Simulation summary

1. SrRuO3 (space group Cmcm), neutral Sr vacancy, 30-atom cell: GGA-PBE density of states N(E) averaged over approximately EF ± 0.4 eV 0.691 states/eV per atom
2. BaCu3Ga4 (space group P4/mmm), Co_Cu defect (8-fold site), x_Co = 16.7%: RPBE density of states N(E) averaged over approximately EF ± 0.4 eV 0.521 states/eV per atom
3. HfZrAlN3 (space group C2): DFT-LDA density of states N(E) averaged over approximately EF ± 0.4 eV 0.246 states/eV per atom
4. ZrNbS3Te (space group P3m1), Al_Zr defect, substituted fraction x = 1/4: rev-vdW-DF2 density of states N(E) averaged over approximately EF ± 0.4 eV 0.475 states/eV per atom
5. CsCl-type LuIr, Sc_Lu defect, x_Sc = 12.5%: r2SCAN meta-GGA (remark: doubtful) density of states N(E) averaged over approximately EF ± 0.4 eV 0.413 states/eV per atom
6. Au2PdSn3 (space group P-3m1), Zn_Pd defect, x_Zn = 16.7%: GGA-PBEsol density of states N(E) averaged over approximately EF ± 0.4 eV 0.377 states/eV per atom
7. L10 AgPd (space group P4/mmm): DFT-LDA density of states N(E) averaged over approximately EF ± 0.4 eV 0.521 states/eV per atom, shear modulus (VRH average) 51.80 GPa, VRH-averaged elastic modulus E 141.6 GPa, frequency of the highest optical mode at Γ in the computed cell 222.5 cm-1, ΔE_mix vs. Fm-3m Ag and Fm-3m Pd -24.35 meV/atom, Poisson's ratio (Voigt–Reuss–Hill average) 0.367
8. ordered Sn0.5Ge0.5 (space group P3m1), Bi_Sn defect (next to 4 Sn), substituted fraction x = 1/12: DFT-LDA density of states N(E) averaged over approximately EF ± 0.4 eV 0.159 states/eV per atom
9. SnGe2CSi8 (space group Cm): GFN1-xTB (tight binding) density of states N(E) averaged over approximately EF ± 0.4 eV 0.152 states/eV per atom, frequency of the highest optical mode at Γ in the computed cell 618.3 cm-1
10. MoP (space group P63/mmc), neutral Mo vacancy (site 2 of 2), 32-atom cell: LAK density of states N(E) averaged over approximately EF ± 0.4 eV 0.387 states/eV per atom
11. SrInAl2As (space group P3m1), Pb_As defect, substituted fraction x = 1/6: rev-vdW-DF2 density of states N(E) averaged over approximately EF ± 0.4 eV 0.348 states/eV per atom
12. Ba3N (space group P63/mcm), La_Ba defect, substituted fraction x = 1/18: GGA-PBEsol density of states N(E) averaged over approximately EF ± 0.4 eV 0.928 states/eV per atom